Calculated properties

Compound	Space group	Functional	Enthalpy of formation [eV/atom]
HfCu2	I4/mmm	DFT-PBEsol	-0.13